Crystal; Symmetry; Method; Remark; Lattice thermal conductivity anisotropy ratio κ_max/κ_min at room temperature (BTE, HSE06); Lowest principal lattice thermal conductivity (LTC) at room temperature from an HSE06 phonon BTE calculation [W/m·K]; Average lattice thermal conductivity at room temperature (HSE06) [W/m·K]
Ba2Cu3O5; Cmmm; Boltzmann equation in the hybrid HSE06; without scattering by spins; 2.14; 3.15; 4.99
Mg2FeNb2O8; C2/c; Boltzmann equation in the hybrid HSE06; without scattering by spins; 1.57; 3.34; 4.18
SrCrF4; I4/mcm; Boltzmann equation in the hybrid HSE06; without scattering by spins; 1.09; 3.55; 3.7
CuMg5O6; C2/m; Boltzmann equation in the hybrid HSE06; without scattering by spins; 1.21; 12.13; 13.8